First-principles data

Within LAK on r2SCAN geometries, an O atom (bonded to 4 In; 3.39 Å from the defect) at interstitial H (charge -1; as a hydroxyl; nearest metals In at 2.6 Å, In at 2.6 Å, In at 2.6 Å, In at 2.8 Å and In at 3.1 Å) in amorphous InGaO_x (In/Ga = 3/1) (remark: such values missed their lab check; a learned potential made the glass; it may ionize in a larger cell; metals trap two of the electrons, and in HSE06 such forms are almost never as stable as charge +1; includes a lasting rearrangement of the glass) is found to have a ¹⁷O quadrupole coupling C_Q (eQV_zz/h) of -3.38 MHz.
Within LAK on r2SCAN geometries, an O atom (bonded to 1 In, 1 Ga and 1 Zn at 1.86 to 2.11 Å) in low-density non-crystalline InGaZnO4 (mass density 5.24 g/cm³) (defect-free, quenched sample 1) (remark: such values missed their lab check; a learned potential made the glass) is found to have a ¹⁷O quadrupole coupling C_Q (eQV_zz/h) of 4.37 MHz.
Within r2SCAN, an O atom (bonded to 2 In and 1 Zn; 1.93 Å from the defect) at interstitial H (charge -1; as a hydroxyl; nearest metals In at 2.6 Å, In at 2.7 Å, In at 2.7 Å, Zn at 2.8 Å and Ga at 2.9 Å) in amorphous In-Ga-Zn oxide (In:Ga:Zn = 5:1:6) (remark: such values missed their lab check; a learned potential made the glass; metals trap two of the electrons, and in HSE06 such forms are almost never as stable as charge +1; includes a lasting rearrangement of the glass) is found to have a ¹⁷O quadrupole coupling C_Q (eQV_zz/h) of 3.71 MHz and an electric-field-gradient (EFG) asymmetry η of 0.31.
An O atom (bonded to 1 In, 2 Ga and 1 Zn; to 1 In, 1 Ga and 1 Zn without the defect; 3.81 Å from the defect) at interstitial H (charge +1; as a hydroxyl; nearest metals Ga at 2.3 Å, Ga at 2.3 Å, Zn at 2.4 Å, Zn at 2.5 Å and In at 2.6 Å) in amorphous oxide with a metal composition of In:Ga:Zn = 2:2:1 was studied in HSE06 on r2SCAN geometries (remark: such values missed their lab check; a learned potential made the glass; includes a lasting rearrangement of the glass), where its ¹⁷O quadrupole coupling C_Q (eQV_zz/h) equals -3.40 MHz.
An O atom (of a hydroxyl; neighbours In at 2.18 Å (which has 5 O), In at 2.20 Å (6 O), In at 2.25 Å (5 O); H at 0.972 Å; 0.97 Å from the defect) at interstitial H (charge +1; as a hydroxyl; nearest metals In at 2.6 Å, In at 2.6 Å, In at 2.7 Å, In at 3.1 Å and In at 3.3 Å) in amorphous-phase In2O3 was studied in r2SCAN (remark: such values missed their lab check; a learned potential made the glass), where its ¹⁷O quadrupole coupling C_Q (eQV_zz/h) equals -6.41 MHz and its electric-field-gradient (EFG) asymmetry η equals 0.50.
An O atom (bonded to 2 In and 2 Zn; 2.85 Å from the defect) (the lower in coupling of 2 such) at an O vacancy holding two H (charge 0; as two H on metals; the missing O was bonded to 4 In; nearest metals In at 2.3 Å, In at 2.6 Å, In at 2.6 Å, In at 2.8 Å and Zn at 3.0 Å) in amorphous InZnO_x (In/Zn = 1/2) was studied in r2SCAN (remark: such values missed their lab check; a learned potential made the glass), where its ¹⁷O quadrupole coupling C_Q (eQV_zz/h) equals 2.23 MHz and its electric-field-gradient (EFG) asymmetry η equals 0.37.
Within LAK on r2SCAN geometries, an O atom (bonded to 1 In and 2 Ga at 1.89 to 2.15 Å) in amorphous In-Ga oxide (In:Ga = 2:1) (defect-free, quenched sample 2) (remark: such values missed their lab check; a learned potential made the glass) is found to have a ¹⁷O quadrupole coupling C_Q (eQV_zz/h) of 4.01 MHz.
Within HSE06 on r2SCAN geometries, an O atom (of a hydroxyl; neighbours In at 2.11 Å (which has 5 O), Zn at 2.12 Å (4 O), Zn at 2.42 Å (5 O); H at 0.985 Å; 0.99 Å from the defect) at interstitial H (charge -1; as a hydroxyl; nearest metals Zn at 2.3 Å, Ga at 2.5 Å, In at 2.5 Å, Zn at 2.7 Å and Ga at 2.8 Å) in amorphous In-Ga-Zn oxide (In:Ga:Zn = 4:1:1) (remark: such values missed their lab check; a learned potential made the glass; it may ionize in a larger cell; metals trap two of the electrons, and in HSE06 such forms are almost never as stable as charge +1) is found to have a ¹⁷O quadrupole coupling C_Q (eQV_zz/h) of -5.19 MHz and an electric-field-gradient (EFG) asymmetry η of 0.86.
Within HSE06 on r2SCAN geometries, an O atom (bonded to 3 Ga; 3.38 Å from the defect) at interstitial H (charge +1; as a hydroxyl; nearest metals Ga at 2.3 Å, Ga at 2.3 Å, Ga at 2.8 Å, Ga at 2.8 Å and Ga at 3.2 Å) in amorphous-phase Ga2O3 (remark: such values missed their lab check; a learned potential made the glass) is found to have a ¹⁷O quadrupole coupling C_Q (eQV_zz/h) of 6.18 MHz.
An O atom (bonded to 4 In at 2.14 to 2.27 Å) in amorphous oxide with a metal composition of In:Ga:Zn = 5:1:3 (defect-free, quenched sample 3) was studied in r2SCAN (remark: such values missed their lab check; a learned potential made the glass), where its ¹⁷O quadrupole coupling C_Q (eQV_zz/h) equals 0.52 MHz and its electric-field-gradient (EFG) asymmetry η equals 0.53.
An O atom (neighbours Ga at 1.85 Å (which has 4 O), Zn at 1.93 Å (4 O), Zn at 2.05 Å (4 O), Zn at 2.12 Å (4 O); 3.62 Å from the defect) at an O vacancy holding one H (charge +1; as H on metal; the missing O was bonded to 1 In, 1 Ga and 1 Zn; nearest metals Ga at 1.6 Å, Zn at 2.0 Å, In at 2.4 Å, Zn at 3.5 Å and Zn at 3.7 Å) in amorphous oxide with a metal composition of In:Ga:Zn = 2:1:2 was studied in HSE06 on r2SCAN geometries (remark: such values missed their lab check; a learned potential made the glass), where its ¹⁷O quadrupole coupling C_Q (eQV_zz/h) equals -3.29 MHz and its electric-field-gradient (EFG) asymmetry η equals 0.19.
An O atom (bonded to 1 In and 2 Ga; 3.00 Å from the defect) at an O vacancy (charge 0; the missing O was bonded to 1 In, 1 Ga and 2 Zn; nearest metals Ga at 1.4 Å, Zn at 1.4 Å, In at 2.5 Å, Zn at 2.7 Å and Zn at 3.4 Å) in amorphous oxide with a metal composition of In:Ga:Zn = 1:3:2 was studied in LAK on r2SCAN geometries (remark: such values missed their lab check; a learned potential made the glass), where its ¹⁷O quadrupole coupling C_Q (eQV_zz/h) equals 5.62 MHz.
Within HSE06 on r2SCAN geometries, an O atom (bonded to 3 In and 1 Zn at 2.06 to 2.22 Å) in amorphous In-Ga-Zn oxide (In:Ga:Zn = 2:1:1) (defect-free, quenched sample 7) (remark: such values missed their lab check; a learned potential made the glass) is found to have a ¹⁷O quadrupole coupling C_Q (eQV_zz/h) of 3.03 MHz.
An O atom (bonded to 3 In and 1 Zn; 2.86 Å from the defect) at interstitial H (charge -1; as H on metal; nearest metals Zn at 1.6 Å, Zn at 1.7 Å, In at 3.0 Å, Zn at 3.3 Å and In at 3.4 Å) in amorphous In-Zn oxide (In:Zn = 2:1) was studied in LAK on r2SCAN geometries (remark: such values missed their lab check; a learned potential made the glass; usually not the lowest form at this charge), where its ¹⁷O quadrupole coupling C_Q (eQV_zz/h) equals -1.24 MHz.
Within r2SCAN, an O atom (bonded to 2 Ga and 1 Zn at 1.85 to 1.97 Å) in amorphous In-Ga-Zn oxide (In:Ga:Zn = 2:3:1) (defect-free, quenched sample 1) (remark: such values missed their lab check; a learned potential made the glass) is found to have a ¹⁷O quadrupole coupling C_Q (eQV_zz/h) of 5.46 MHz and an electric-field-gradient (EFG) asymmetry η of 0.28.
An O atom (bonded to 2 In and 2 Zn at 1.98 to 2.18 Å) in amorphous InZnO_x (In/Zn = 5/1) (defect-free, quenched sample 1) was studied in r2SCAN with semicore states (remark: such values missed their lab check; a learned potential made the glass; the sign means little, as η is near 1), where its ¹⁷O quadrupole coupling C_Q (eQV_zz/h) equals -2.09 MHz.